Computed values

r²SCAN gives Cu5Te2Br in No. 19 a magnetic moment of 0.00 μB per atom.